First-principles data

## chlorinated monoclinic HfO$_{2}$($\bar{1}$11) surface with 2.3 terminal and 6.9 bridging Cl atoms per nm², reaction Cl* + RuO4 → RuO4Cl* (bound by one of its O in the place of that Cl), 1.31 nm² cell, gas at 10 Pa
transition-state theory on ωB97M-V//r2SCAN+rVV10 results
remark: r2SCAN+rVV10 missed its lab check on sticking probabilities; includes the strain of a crowded layer; its electronic state is in doubt
log10 of the back-reaction rate constant in s⁻¹ at 250 °C: 10.1

## product state of O-H* + CoCp(CO)2 → O-Co(CO)$_{2}$* + CpH on a-SiO$_{2}$ at 4.1 OH nm⁻², H2 adsorbed, 1.45 nm² cell
HSE06-D3(BJ)//r2SCAN+rVV10 results
remark: not checked against measurements; one patch of a glass that a learned potential made; the precursor's own reaction is doubtful; the slab has a lower form
adsorption energy for molecular (undissociated) adsorption, negative if favorable: -0.05 eV